Calculated properties

We ran Meep, on r2SCAN+U with the gap of HSE06 on monoclinic FeGe2LiO6 [C2/c, monoclinic] and found that its wire-grid extinction ratio (ER) at λ = 193 nm is 16.7 dB and its wire-grid transmission for the passed polarisation at 193 nm is 41 %. When InSb2Se4 [R-3m] is calculated with Meep, on r2SCAN+rVV10, the wire-grid extinction ratio (ER) at λ = 193 nm is 9.6 dB and the wire-grid transmission for the passed polarisation at 193 nm is 23 %. We ran Meep, on r2SCAN+U with the gap of HSE06 on Mn2V3O8 [P31c] and found that its wire-grid extinction ratio (ER) at λ = 193 nm is 21.6 dB and its wire-grid transmission for the passed polarisation at 193 nm is 35 %. When trigonal Ba5Cr5O14 [P-3m1, trigonal] is calculated with Meep, on r2SCAN+U with the gap of HSE06, the wire-grid extinction ratio (ER) at λ = 193 nm is 27.3 dB and the wire-grid transmission for the passed polarisation at 193 nm is 26 %. When orthorhombic NiOZr3 [Cmcm, orthorhombic] is calculated with Meep, on r2SCAN, the wire-grid extinction ratio (ER) at λ = 193 nm is 15.2 dB and the wire-grid transmission for the passed polarisation at 193 nm is 28 %. We ran Meep, on r2SCAN on orthorhombic InLa2N [Cmcm, orthorhombic] and found that its wire-grid extinction ratio (ER) at λ = 193 nm is 14.0 dB and its wire-grid transmission for the passed polarisation at 193 nm is 25 %. We ran Meep, on r2SCAN+rVV10 with the gap of HSE06 on tetragonal Ba5OSb3 [I4/mcm, tetragonal] and found that its wire-grid extinction ratio (ER) at λ = 193 nm is 12.9 dB and its wire-grid transmission for the passed polarisation at 193 nm is 25 %. We ran Meep, on r2SCAN on tetragonal CEr4Pb2 [I4/mmm, tetragonal] and found that its wire-grid extinction ratio (ER) at λ = 193 nm is 13.4 dB and its wire-grid transmission for the passed polarisation at 193 nm is 29 %.